Computed values

* PtZrS₄ (C2/m): r2SCAN meta-GGA effective mass of electrons 0.42 m0
* TaSc₃O₇ (C222₁), +1.6% biaxial strain in the (010) plane, other dimensions held: DFT (PBEsol) effective mass of electrons 1.40 m0